DFT results

Compound, System, Theory, Remark, Reaction energy of the ligand's uptake [eV]
fluorinated m-HfO2(-111) with 18.3 F/nm², "reaction Hf* + F* + Hhfac(g) → Hf(hfac)* + HF(g) at a top Hf atom (originally bonded to 6 F; already out on the surface, 6.3 Å from its lattice site), in a rebuilt form of the surface, 1.31 nm² cell", HSE06-D3(BJ)//r2SCAN+rVV10, "not checked against measurements; the surface has many rebuilt forms, and lower ones may exist; the surface is metastable, as it has a lower form", -0.32
FeCl2(10-14), "reaction FeI* + Cl* + HI(g) → FeI2* + HCl(g) at a top Fe atom (originally bonded to 5 Cl), 1.50 nm² cell", HSE06-D3(BJ)//r2SCAN+rVV10, not checked against measurements, -0.18
non-crystalline HfOF2, "reaction Hf* + F* + C2H6(g) → Hf(C2H5)* + HF(g) at a top Hf atom (originally bonded to 6 F), 1.39 nm² cell", r2SCAN+rVV10, not checked against measurements; a state may be metastable; one site of one small amorphous model, 2.39
5-fold site on the GaF3(01-12) surface, "reaction Ga(tfac)* + F* + Htfac(g) → Ga(tfac)2* + HF(g) (tfac = trifluoroacetylacetonate) at a top Ga atom (originally bonded to 5 F), 2.01 nm² cell", RPBE//r2SCAN+rVV10, not checked against measurements; a state may be metastable, 1.78
fluorinated α-Al2O3 (0001) surface with an F coverage of 10.2 nm⁻², "reaction AlBr2* + F* + HBr(g) → AlBr3* + HF(g) at a top Al atom (originally bonded to 3 F and 3 O), in a rebuilt form of the surface, 1.37 nm² cell", r2SCAN+rVV10, "not checked against measurements; a state may be metastable; the surface has many rebuilt forms, and lower ones may exist", 0.71
LaF3(0001), "reaction La(OH)2* + F* + H2O(g) → La(OH)3* + HF(g) at a top La atom (originally bonded to 9 F), 1.33 nm² cell", ωB97M-V//r2SCAN+rVV10, not checked against measurements, 0.71
BaF2(111), "reaction Ba* + PMe3(g) → Ba(PMe3)* at a top Ba atom (originally bonded to 7 F), 1.48 nm² cell", HSE06-D3(BJ)//r2SCAN+rVV10, not checked against measurements, -0.66
SrF2(111), "reaction Sr(dmae)* + F* + Hdmae(g) → Sr(dmae)2* + HF(g) (dmae = 2-dimethylaminoethoxide) at a top Sr atom (originally bonded to 7 F), 1.29 nm² cell", RPBE//r2SCAN+rVV10, not checked against measurements; crowded by its periodic images, 1.16